First-principles data

Calculations on Ba<sub>3</sub>SrGe<sub>2</sub>O<sub>6</sub> [P-3m1] (+1% (10-10) biaxial strain) with DFT-PBEsol yield a volume per atom of 18 Å3/atom.
Calculations on Sr<sub>2</sub>Pd<sub>3</sub>MgBi<sub>4</sub> [P-4m2] with DFT (r2SCAN) yield a volume per atom of 26 Å3/atom.